First-principles data

1. In2HfO5 (indium hafnium oxide), (001) film, roughly 11 angstroms thick, using the ordered phase's crystallographic axes, outermost indium atoms replaced by scandium: PBEsol electron affinity χ 2.42 eV
2. In6S2Se3Te, sheet: BLYP+D3(BJ) (remark: doubtful) electron affinity χ 3.97 eV